DFT results

According to r2SCAN+rVV10, 6-atom Ni cluster on the Ru(0001) surface (most favorable lying-down configuration) has a d_min(Ni-Ni) in the cluster of 2.45 Å, a d_min to surface Ru of 2.38 Å, a total Bader charge of the cluster of 0.07 e, a ms of the cluster (Hirshfeld, net) of 4.2 μ_B and a cluster–support adhesion energy, E_adh (gas-phase cluster fixed in the adsorbed geometry as reference, positive for binding) of 14.67 eV.
At the DFT (PBEsol) level, Ni_6 on clean distorted-cubic TaN(100) (lowest-energy 3D or upright configuration) (remark: the heaped form may be barely stable, or a saddle; a soft, vacancy-free slab, unlike the real crystal) shows a d_min(Ni-Ni) in the cluster of 2.29 Å, a d_min to surface N of 1.85 Å, a total Bader charge of the cluster of -0.54 e, a ms of the cluster (Hirshfeld, net) of 0.0 μ_B and a cluster–support adhesion energy, E_adh (gas-phase cluster fixed in the adsorbed geometry as reference, positive for binding) of 12.69 eV.
According to r2SCAN+rVV10, a 3-atom Ni cluster on monolayer MoS2 (lowest heaped or upright form) has a d_min(Ni-Ni) in the cluster of 2.34 Å, a d_min to surface S of 2.09 Å, a total Bader charge of the cluster of 0.70 e, a ms of the cluster (Hirshfeld, net) of 2.0 μ_B and a cluster–support adhesion energy, E_adh (gas-phase cluster fixed in the adsorbed geometry as reference, positive for binding) of 5.00 eV.
According to r2SCAN+rVV10, Ni 5-atom cluster supported on TiN(111) with a complete O layer occupying the next layer of N sites (lowest-energy 3D or upright configuration) (remark: an idealized termination) has a d_min(Ni-Ni) in the cluster of 2.25 Å, a d_min to surface O of 1.84 Å, a total Bader charge of the cluster of 1.45 e, a ms of the cluster (Hirshfeld, net) of 3.9 μ_B and a cluster–support adhesion energy, E_adh (gas-phase cluster fixed in the adsorbed geometry as reference, positive for binding) of 5.04 eV.